Simulation summary

r2SCAN predicts that the (110) surface of Pd2AuCu3 (P4/mmm) (6.4 Å film) has a calculated E_gap of 0.00 eV.

v2-sregTM gives a (110)-oriented MgScCuZn surface (F-43m) (6.8 Å thick) a calculated E_gap of 0.00 eV.

HSE06 gives a (110)-oriented half-Heusler TiRhSb surface (8.6 Å thick) a calculated E_gap of 0.73 eV.

Experimentally, bulk PtSi (B31, Pnma) has a band gap of 0 eV (a metal, no gap). HISS predicts that the (110) surface of orthorhombic PtSi (Pnma) (6.1 Å film) has a calculated E_gap of 0.00 eV.

PBEsol gives Sc3SnS2 (C2/m) a calculated E_gap of 0.00 eV.

Experimentally, bulk PdS (P42/m) has a band gap of 1.6 eV. r²SCAN+rVV10 gives a (101)-oriented PdS surface (P42/mmc) (15.1 Å thick) a calculated E_gap of 0.15 eV.

PBEsol+DMFT gives the (110) surface of CoCu3Al4 (P4/mmm) (6.2 Å film) a calculated E_gap of 0.00 eV.

HSE06 predicts that Co2PdAl3 (P4/mmm) has a calculated E_gap of 0.00 eV.

HSE06 predicts that the (111) surface of VPd3 (Pm-3m) (6.6 Å film) has a calculated E_gap of 0.00 eV.

N12-SX gives a (010)-oriented AgZnGaSe3 surface (Cm) (10.0 Å thick) a calculated E_gap of 2.30 eV.

HSEsol predicts that FeNiTe (P-3m1) has a calculated E_gap of 0.00 eV.

WC gives SrAu3Si2 (C2/m) a calculated E_gap of 0.00 eV.

HSE06 predicts that a (10-10)-oriented Ni2AgIn surface (P-3m1) (14.6 Å thick) has a calculated E_gap of 0.00 eV.

r2SCAN predicts that the (11-20) surface of Sc2SnN (P63/mmc) (8.2 Å film) has a calculated E_gap of 0.00 eV.

HSE06 predicts that a (010)-oriented ordered In0.6Ga0.4As0.2Sb0.8 surface (Cm) (8.9 Å thick) has a calculated E_gap of 1.28 eV.

r2SCAN predicts that a (11-20)-oriented LaZnSi surface (P-6m2) (23.0 Å thick) has a calculated E_gap of 0.00 eV.